Q: What does GGA-PBEsol give for TaBi$_2$SbO$_{10}$ (space group P4mm, no. 99) (4.5 GPa)?
A: The atomic volume is 19 A^3/atom.